Computed values

- orthorhombic ZnF2 (Cmce): r2SCAN + spin-orbit coupling valence spin splitting 0.00 meV, valence spin splitting coefficient α 0.00 eV Å, conduction spin splitting 0.00 meV, conduction spin splitting coefficient α 0.00 eV Å